{"compound": "YZnAsO", "space_group": "No. 129", "system": "(100) surface, thickness t = 7.9 Å", "method": "DFT-PBE", "VBM depth below vacuum [eV]": 3.65}
{"compound": "GaAl3PSbAs2", "space_group": "No. 6", "method": "DFT-PBEsol", "orientationally averaged effective hole mass (harmonic average) [m_0]": 0.247, "G_VRH [GPa]": 36.68, "Hill-averaged Young's modulus [GPa]": 93.36, "maximum phonon frequency at Γ (simulation cell) [cm⁻¹]": 417.4, "mixing enthalpy with respect to Pm GaAl3PAs3 and Pm GaAl3PSb3 [meV per atom]": 23.45, "Poisson's ratio (Voigt–Reuss–Hill average)": 0.273}
{"compound": "WMo3", "space_group": "Cmmm", "system": "(010) surface, 11.1 Å film", "method": "DFT-PBEsol", "remark": "doubtful", "average DOS within approximately ±0.2 eV of the Fermi level [states/eV per atom]": 0.719}
{"compound": "Nb2Cr2CN", "space_group": "No. 99", "system": "(110) surface, thickness t = 4.3 Å", "method": "DFT-r2SCAN", "remark": "doubtful", "average DOS within approximately ±0.2 eV of the Fermi level [states/eV per atom]": 0.497}
{"compound": "InGa2PSb2", "space_group": "No. 156", "system": "neutral Ga_Sb defect (next to 3 Ga and 1 In), supercell of 24 atoms", "method": "DFT-PBE", "average DOS within approximately ±0.4 eV of the Fermi level [states/eV per atom]": 0.229}
{"compound": "ordered MgSe0.75Te0.25", "space_group": "No. 8", "system": "(010) surface, thickness t = 10.7 Å", "method": "SevenNet-l3i5+D3(BJ) (machine-learned potential)", "surface formation energy [J/m2]": 0.61}
{"compound": "M-type LuTaO4", "space_group": "C2/c", "system": "(010) surface, 16.3 Å film", "method": "DFT-PBE", "surface formation energy [J/m2]": 1.32}
{"compound": "α-tungsten silicide", "system": "(110) surface, thickness t = 9.1 Å", "method": "DFT-PBEsol", "average nearest-neighbor distance [Å]": 2.524, "separation of the film's two opposite outermost atomic planes [Å]": 6.901, "minimum interatomic distance [Å]": 2.494}